First-principles data

compound, symmetry, system, functional, remark, result
a-Al₂O₃ (7.2 OH/nm²), -, "reaction MoCl5 → MoCl4* + Cl* at a full inhibitor layer of hexanethiol (bound by HexSH + OH* → C6H13S* + H2O; 4.5 per nm²), less one molecule per cell,, 1.11 nm² cell, gas at 10 Pa", transition-state theory on HSE06-D3(BJ)//r2SCAN+rVV10, "not checked against measurements; in the adsorbed product the ligand only bridges to the surface; its electronic state is in doubt; one patch of a glass that a learned potential made; the product can fall back, so it assumes a further step that takes 1 s; the slab has a lower form; the top may be a constrained point on the way into the layer; with estimated vibrations", "log10 of the net turnover frequency in s⁻¹ at 250 °C, neglecting competing reactions -10.7; log10 of the net turnover frequency in s⁻¹ at 400 °C, neglecting competing reactions -11.4; log10 of the net turnover frequency in s⁻¹ at 550 °C, neglecting competing reactions -11.8"
gas-phase dissociative ionization e⁻ + CrMe2 → CrMe⁺ + CH3 + 2 e⁻, -, -, B2GP-PLYP-D3(BJ)//ωB97X-D3(BJ), not checked against measurements, "Eth (thermochemical, 0 K) 9.15 eV"
free pair of neutral selenium and rhenium atoms, -, "lowest electronic state found, head-on collision, by centre-of-mass energy", scalar-relativistic ωB97M-V, not checked against measurements, distance of closest approach at 1000 eV 0.676 Å; distance of closest approach at 3000 eV 0.501 Å
interstitial H in amorphous In-Ga-Zn oxide (In:Ga:Zn = 2:1:2), -, mean over sites, HSE06 (relaxed in HSE06), a learned potential made the glass; not checked against measurements; in r2SCAN it would probably ionise first at some sites, "easiest single-hop barrier for hydrogen migration among the metal cations, charge state -1 0.88 eV"
clean Ru(0001) compared with amorphous TiO₂ with an OH density of 4.1 nm⁻², -, "initial uptake of tricarbonyl(trimethylenemethane)ruthenium with no inhibitor, precursor at 10 Pa", transition-state theory on r2SCAN+rVV10 (no better than guessing on published processes), "this method missed its lab check on sticking probabilities; first steps on ideal surfaces, not a film's selectivity; one patch of a glass that a learned potential made; this approach missed its lab check on selectivity; uptake on Ru(0001) may be too high", log10 of the ratio of the uptake rate on Ru(0001) to that on TiO₂ at 150 °C 9.1; log10 of the ratio of the uptake rate on Ru(0001) to that on TiO₂ at 250 °C 8.5
free pair of neutral sulfur and bismuth atoms, -, "lowest electronic state found, relative to the separate atoms", scalar-relativistic PBE0, "not checked against measurements; lacks spin-orbit coupling, which matters here", interatomic potential at 1 Å 164.5 eV; interatomic potential at 1.1 Å 109.2 eV; interatomic potential at 1.2 Å 73.07 eV; interatomic potential at 1.3 Å 48.53 eV; interatomic potential at 1.4 Å 31.51 eV; interatomic potential at 1.5 Å 19.64 eV
gaseous ReMe4⁻, -, anion of: tetramethylrhenium, ωB97M-V//ωB97X-D3(BJ), -, ground state multiplicity M 1
AlIr, Pm-3m, "fluorine interstitial defect, most stable site, F next to 2 Al and 2 Ir, F taken from F2 gas", PBEsol on rescaled r2SCAN geometries, "not checked against measurements; the real crystal is probably full of vacancies, unlike this ideal one", solution energy without ZPE correction 1.98 eV; dissolution energy with r2SCAN zero-point correction 2.02 eV
wurtzite Al0.67Sc0.33N with Be on 6.25% of the cation sites and compensating vacancies on 2.08% of the N sites, -, "stress-free, one quasi-random Al29Sc16Be3N47 cell, single domain", r2SCAN, not checked against measurements, "piezoelectric constant e33 2.43 C/m²; piezoelectric constant e31 -0.64 C/m²; piezoelectric constant e15 -0.26 C/m²; piezoelectric stress constant e31,f of a clamped thin film -2.06 C/m²"
gas-phase reaction SiH2Me2 + H2O → SiHMe2(OH) + H2, -, -, r2SCAN-D4//PBE0-D3(BJ), -, ΔrH(298 K) -91.0 kJ/mol
Si-Si bond-breaking attack of OH⁻(aq) on the Si(OH)₂F-SiH₃ cluster model of silicon, -, "3 further explicit waters, etchant at 1 mol/L, associative path", r2SCAN-D4/SMD//B3LYP-D4, this method missed its lab check; the change with temperature is unreliable, log10 of the Eyring rate constant per bond (s⁻¹) at 80 °C and 1 M etchant 5.8
MoSi₂ (moly disilicide), -, "(2 1 -3) facet, C11b structure, unreconstructed, vicinal to (110)", LDA on rescaled PBEsol geometries, not checked against measurements, surface energy 2.78 J/m²
polar orthorhombic (Pca21) ZrO2 with Ca on 6.25% of the cation sites and compensating vacancies on 3.12% of the O sites, -, "stress-free, one quasi-random Zr30Ca2O62 cell, single domain, axis 1 the long one and 3 along the polarization as counted from fluorite", HSE06, not checked against measurements; the polar phase is strongly distorted, elastic stiffness constant C11 309 GPa; elastic stiffness constant C22 413 GPa; elastic stiffness constant C33 407 GPa; elastic stiffness constant C23 132 GPa; elastic stiffness constant C13 100 GPa; elastic stiffness constant C12 125 GPa
the aqueous cleavage of the In-N bond of In(OH)2(H2O)-NH2 (a cluster model of InN) by acid hydrolysis with H3O⁺, -, "3 further explicit waters, etchant at 1 mol/L, hydrolysis", ωB97M-V/SMD//B3LYP-D4, "this method missed its lab check; the metal has fewer neighbors than in many solids, so may react far more easily than its film; the metal may hold too few waters; ωB97M-V's barriers on metals are below measured ones", maximum Gibbs energy rise from the reactants or any minimum to a later transition state at 25 °C 47.4 kJ/mol; log10 of the Eyring rate constant per bond (s⁻¹) at 25 °C and 1 M etchant 4.5
V_O defect in the interface region of a-Al₂O₃ on a-InGaZnO₄, -, 5.1 Å into the amorphous Al2O3 from interface 2, HSE06, one site in one model; one charge is only metastable; this method missed its lab check, +1/0 CTL referenced to the VBM of amorphous InGaZnO₄ 3.10 eV
4H-carborundum, -, "vacancy-assisted diffusion of substitutional antimony on silicon sites, path: the lowest for long-range travel within one plane, charge +1", HSE06, a rival form or path lies close; the supercell may bias an open shell's anisotropy; not checked against measurements, "lowest principal value of the elastic dipole difference, saddle point minus orientation-averaged ground state (positive = expansive) 6.7 eV; intermediate principal component of the activation elastic dipole, saddle point minus orientation-averaged ground state (positive if it expands the crystal) 9.6 eV; largest eigenvalue of ΔPij = Pij(saddle) − ⟨Pij(ground state)⟩ averaged over orientations (positive for lattice expansion) 34.3 eV"